FeCo4Si [C2/m]; r2SCAN; calculated energy gap 0.00 eV
orthorhombic CH4N2Te [#62]; rVV10; calculated energy gap 2.33 eV
rhombohedral CdSnO3 [#167]; HSE06; calculated energy gap 2.47 eV; vs experiment: CdSnO3 (perovskite): band gap 3.0 eV
YAuOS [Cmme], on the lattice of LaAuOS; PBEsol; calculated energy gap 0.49 eV
orthorhombic BeCd2Te3 [#36], using the BeHg2Te3 cell parameters; HSE06; calculated energy gap 2.23 eV
InGaBi2 [Pmm2]; OFR2; calculated energy gap 0.00 eV
cubic ZrIrCo4 [#216], +1.5% uniaxial deformation along [001], cell otherwise fixed; HSE06; calculated energy gap 0.00 eV
tetragonal TaTiCoIn [#99]; r2SCAN; calculated energy gap 0.00 eV
tetragonal La2Sn2O5Se2 [#139]; HSE06; calculated energy gap 0.77 eV
tetragonal UPtP2 [#129]; HSE06; calculated energy gap 0.00 eV
orthorhombic CSe2 [#60]; DD-r2SCANH+SOC; calculated energy gap 4.20 eV
cubic BaPtGe [#198]; r2SCAN; calculated energy gap 0.00 eV
orthorhombic Y8C2BiPb3 [#38], (001) in-plane biaxial strain of +1.6%, no out-of-plane cell relaxation; HSE12s; calculated energy gap 0.00 eV
tetragonal LaZn3Al [#107], +1.6% uniaxial strain parallel to [110]; HSE06; calculated energy gap 0.00 eV
tetragonal Ru4Cu [#87]; MS-B86bl; calculated energy gap 0.00 eV
trigonal HfPt2S3Se3 [#156]; DD-RSH-CAM+SOC; calculated energy gap 0.56 eV
cubic TeSe2 [#205]; rSCAN; calculated energy gap 0.00 eV
cubic Au2CoSn [#225]; r2SCAN (remark: not the ground state); calculated energy gap 0.00 eV
tetragonal MnPd8 [#139]; HSE12; calculated energy gap 0.00 eV
rhombohedral PbZnTe2 [#160], -1% (0001) biaxial strain; SG4; calculated energy gap 0.74 eV
Mg2Fe3In [R-3m]; BLYP; calculated energy gap 0.00 eV
monoclinic MoTiSe3Te [#8]; rev-vdW-DF2; calculated energy gap 0.00 eV
orthorhombic CaAu5Si2 [#71], -1% uniaxial strain parallel to [010]; HSE06; calculated energy gap 0.00 eV
orthorhombic ordered MgS0.2Te0.8 [#44]; PBEsol; calculated energy gap 1.92 eV
La4AsPTe2 [Pmm2], -3% biaxial strain in the (001) plane, other dimensions held; r2SCAN+SOC; calculated energy gap 0.00 eV
orthorhombic PtSi2 [#58], using the PtGe2 cell parameters; HSE06; calculated energy gap 0.00 eV
AlB4NP4 [R3m], at 10 GPa; r2SCAN; calculated energy gap 0.00 eV
monoclinic Y2C3N6 [#12], (001) in-plane biaxial strain of +2.4%, no out-of-plane cell relaxation; vdW-DF; calculated energy gap 2.53 eV
beta-NiAs2, +1.5% (001) biaxial strain; optB88-vdW; calculated energy gap 0.00 eV; vs experiment: unstrained NiAs2 (β, rammelsbergite, marcasite type, Pnnm): band gap 0.05 eV (ceramic, approximate thermal gap from 400-500 K data, sintered sample, resistivity versus temperature)
PdRh3Ni4As2P2 [Amm2]; HSE12; calculated energy gap 0.00 eV
triclinic Mg2V2O7; HSE06; calculated energy gap 4.22 eV
triclinic C28H14Br2N4 [#2]; r2SCAN+D3(BJ) (remark: doubtful: the gap is so narrow that the bands may be crossed or inverted); calculated energy gap 0.11 eV